Computed values

crystal, space group, system, theory, remark, formation energy [eV]
LiMgBN2, I-4m2, "neutral v_Mg center, 45 atoms per supercell, pure elements as reference", DFT (r2SCAN), -, 7.0
ZrSnS3Se, Cm, "neutral Se_S center (site 1 of 3), 36 atoms per supercell, pure elements as reference", HSE06+D3(BJ), doubtful: it includes the strain energy of another functional's geometry, 0.3
Y2Pt3AuAl4, P-4m2, "neutral Au_i center, 30 atoms per supercell, pure elements as reference", DFT (r2SCAN), doubtful: a label or description may not fit the structure that was computed, 1.4
TaIr3Al2, P4/mmm, "neutral Ir vacancy (13-fold site), 24-atom cell, from the pure elements", DFT (PBEsol), -, 2.9